DFT results

monoclinic ZrO2, defect pair of a Si substitutional on Zr and a Mg substitutional on Zr, defect charge -2, C1 point symmetry
functional: RPBE at r²SCAN's lattice
remark: the structure may be metastable in r2SCAN
average distance between the defect Si atom and 3 neighboring O atoms: 1.654 angstrom